Calculated properties

ωB97X-D3(BJ) predicts that gaseous FeBr(CO)2⁻ (triplet, anion of: bromodicarbonyliron) has a r(Fe-Br) of 2.391 Å, a center–ligand internuclear distance R(Fe–C) of 1.805 Å, a Br–Fe–C angle of 133 degrees and an angle subtended at Fe by two C atoms of 95 degrees.